Simulation summary

OFR2 run on V3Mo2 [R-3m] (remark: doubtful: it includes the strain energy of another functional's geometry) finished: ΔEf = -0.12 eV per atom
DFT-PBEsol run on ordered Mg0.5Hg0.5Se [P-4m2] finished: ΔEf = -0.70 eV per atom
DFT-HSE06 run on Sn2SeO5 [P-421c] finished: ΔEf = -0.95 eV per atom
r2SCAN+D3(BJ) run on LaAuSTe [R-3m] finished: ΔEf = -1.43 eV per atom
DFT (LDA) run on Cu2MoSe4 [Ama2] (remark: doubtful: it includes the strain energy of another functional's geometry) finished: ΔEf = -0.05 eV per atom
DFT-PBEsol run on CsGeO6Cl [P312] (remark: doubtful: two programs disagree under PBEsol) finished: ΔEf = -0.63 eV per atom
DFT-PBEsol run on Sb4AlN3As2 [Cm] finished: ΔEf = 0.13 eV per atom
DFT (LDA) run on PtV2SnS8 [P2/m] (remark: doubtful: it includes the strain energy of another functional's geometry) finished: ΔEf = -0.71 eV per atom
DFT-r2SCAN run on ordered Ba0.5Sr0.5In2O4 [P-31m] finished: ΔEf = -2.04 eV per atom
r2SCAN+D3(BJ) run on HfZrPtS6 [P3m1] (remark: doubtful: it includes the strain energy of another functional's geometry) finished: ΔEf = -1.43 eV per atom
DFT-PBEsol run on LiH3N3C3Se3Cl [R3m] finished: ΔEf = -0.14 eV per atom
DFT-HSE06 run on Ta2Re4W [C2/m] finished: ΔEf = -0.19 eV per atom
DFT-HSE06 run on ScBi [Pm-3m] (remark: doubtful: it includes the strain energy of another functional's geometry) finished: ΔEf = -0.48 eV per atom
DFT (LDA) run on C14H18Br2At2N2 [P-1] (remark: doubtful: it includes the strain energy of another functional's geometry) finished: ΔEf = -0.18 eV per atom
DFT-HSE06 run on ordered Ga0.2Al0.8P0.8As0.2 [I-4] finished: ΔEf = -0.66 eV per atom
MACE-MPA-0 (machine-learned potential) run on Ni8Si [I4/mmm] finished: ΔEf = -0.18 eV per atom
PBEsol+D3(BJ) run on NaCaLuH6 [P-6] (remark: doubtful: it includes the strain energy of another functional's geometry) finished: ΔEf = -0.70 eV per atom
rVV10 run on BiSb2Te4 [R-3m] finished: ΔEf = -0.10 eV per atom
WC run on Bi2VAlO6 [P4/mmm] (remark: doubtful: it includes the strain energy of another functional's geometry) finished: ΔEf = -1.85 eV per atom
vdW-DF-C09 run on Al4B3Sb3As4 [R3m] (remark: doubtful: it includes the strain energy of another functional's geometry) finished: ΔEf = 0.04 eV per atom
PBEsol+D3 run on Li5AgO4 [C2/m] finished: ΔEf = -1.53 eV per atom
r2SCAN+rVV10 run on PdCrSe4 [P2/m] finished: ΔEf = -0.48 eV per atom
DFT-PBEsol run on Y2S2Se [C2] finished: ΔEf = -2.04 eV per atom
DFT-HSE06 run on NiZnCl6 [R-3] (remark: doubtful: it includes the strain energy of another functional's geometry) finished: ΔEf = -0.56 eV per atom
DFT-r2SCAN run on AuZn5 [Cmmm] finished: ΔEf = -0.07 eV per atom
PET-OMat-S (machine-learned potential) run on HfTi3MoC5 [R3m] finished: ΔEf = -0.73 eV per atom
DFT-r2SCAN run on Ir8Li3CuGe4 [I4/mmm] finished: ΔEf = -0.19 eV per atom
DFT-r2SCAN run on BaPtO3 [P63/mmc] finished: ΔEf = -1.70 eV per atom
DFT-HSE06 run on La4Sn3 [R-3] finished: ΔEf = -0.89 eV per atom
DFT-PBEsol run on Ca3Li4In2 [C2/m] finished: ΔEf = -0.26 eV per atom
DFT-r2SCAN run on BaTiSe3 [P4mm] finished: ΔEf = -1.68 eV per atom
rVV10 run on C46H44N6S2 [P-1] finished: ΔEf = -0.05 eV per atom